First-principles data

PBEsol gives Ti4InGeN2 (P-6m2) a lowest optical phonon at the zone centre (negative if imaginary) of 76.41 cm⁻¹, a resistivity from phonons at 300 K (in the basal plane) of 22.79 μΩ cm, a resistivity from phonons at 300 K (along c) of 53.22 μΩ cm, an electron-phonon coupling constant λ of 0.427 and an electrons' mean free path at 300 K of 6.157 nm.

r²SCAN gives CsRbTe (P4/nmm) (+1.5% (001) biaxial strain) a lowest optical phonon at the zone centre (negative if imaginary) of 39.11 cm⁻¹, a mean electronic relative permittivity of 3.244, a long-wavelength refractive index (mean over directions) of 1.801 and a birefringence (extraordinary less ordinary index) of -0.002.

r²SCAN gives In4NSb3 (R3m) an energy of formation of 0.08 eV/atom.

MACE-MPA-0+D3(BJ) (machine-learned potential) gives Rb2CdZn2O4 (C2/m) an energy of formation of -1.44 eV/atom.

PET-MAD-S 1.6 (machine-learned potential) predicts that ordered Na0.5Li0.5CaSb0.25As0.25P0.5 (Pm) has a volume of 26.4 Å³/atom.

PET-OMAD-S (machine-learned potential) predicts that SnPbS4 (I422) has a volume of 22.4 Å³/atom.

HSE06 gives Nb2AuC (R-3m) a lowest optical phonon at the zone centre (negative if imaginary) of 75.29 cm⁻¹.

r²SCAN predicts that Hf3NbCN3 (Pm-3m) has a theoretical band gap of 0.00 eV.

r2SCAN+SOC predicts that NbCu2Al3 (P4/mmm) has a density of states within about 0.2 eV of the Fermi level of 0.349 states/eV per atom.

PET-OMat-S (machine-learned potential) gives HfPdCu (P4/nmm) a shear modulus (Hill average) of 52.75 GPa, a Young's modulus (Hill average) of 140.8 GPa, an elastic constant C11 of 179.3 GPa, an elastic constant C12 of 139.3 GPa, an elastic constant C13 of 94.64 GPa and an elastic constant C33 of 260.0 GPa.

LDA predicts that Ca3S2BrCl (Cm) (remark: without LO-TO splitting) has a top optical phonon of 297 cm-1.

PBEsol gives KHg2AlS4 (I222) a bulk modulus of 25 GPa.

HSE06 gives BaLaPt2Bi2 (P-3m1) (constrained to the BaLaNi2Bi2 lattice) a lowest optical phonon at the zone centre (negative if imaginary) of 47.54 cm⁻¹.

rev-vdW-DF2 gives TaMnPt2 (Fmmm) a density of states within about 0.4 eV of the Fermi level of 0.636 states/eV per atom, a spin polarisation near the Fermi level of -27.47 % and a largest spin moment on one atom of 2.858 μB.

HSE06 gives Ac4N2O3 (C2/m) a theoretical smallest direct gap of 2.757 eV and a hole mass (harmonic mean over directions) of 2.313 m_e.

PBEsol gives Hf2VMo2 (R-3m) (+3.6% [11-20] uniaxial strain) (remark: without LO-TO splitting) a top optical phonon of 217 cm-1.

LAK predicts that TaNbWRu3 (Pm) (remark: doubtful: it includes the strain energy of another functional's geometry) has an energy of formation of -0.23 eV/atom.

PBEsol predicts that Cs5CuO2Te (P4/mmm) (under 0.5 GPa) (remark: doubtful) has a static permittivity of 11.2.

HSE06 predicts that Mg4InSn (P4/mmm) has a density of states within about 0.2 eV of the Fermi level of 0.243 states/eV per atom.

HSE06 gives Nb2Pt (I4/mcm) (under 9 GPa) (remark: without LO-TO splitting) a top optical phonon of 293 cm-1.

optB86b-vdW gives HfZr2B6 (P6/mmm) a volume of 10.1 Å³/atom.

r²SCAN predicts that ordered RbCl0.25Br0.75 (Pm-3m) has a lowest optical phonon at the zone centre (negative if imaginary) of 32.24 cm⁻¹, a mean electronic relative permittivity of 2.363, a long-wavelength refractive index (mean over directions) of 1.537 and a birefringence (extraordinary less ordinary index) of 0.000.

HSE06 gives Be5Se2Te3 (I-4m2) an energy of formation of -0.64 eV/atom.

r²SCAN gives ordered Ge0.5Si1.5C3 (Cm) (under 5 GPa) a lattice constant a of 16.66 Å, a lattice constant b of 2.801 Å, a lattice constant c of 4.221 Å, a density of 3.981 g/cm³, a mean distance to the nearest neighbour of 1.705 Å and a shortest distance from Si to its first shell of neighbours of 1.821 Å.